{"compound": "Ir(111), with a quarter layer of O in fcc hollows (2×2)", "system": "surface Ir atom (bonded to H and 9 Ir; 1.2 Å below the adsorbate-free surface's top heavy atom) beside intact adsorbed SiH2Cl2, coverage 0.98 per nm²", "method": "RPBE ΔSCF on r²SCAN+rVV10 geometries", "remark": "its lab check passed, but had no case like this; at best metastable, as a reacted form is lower", "core-level Ir 4f7/2 binding energy (from the Fermi level, calibrated to one measured line) [eV]": 60.34, "core-level Ir 4f7/2 binding-energy shift (relative to the substrate's own line) [eV]": -0.47}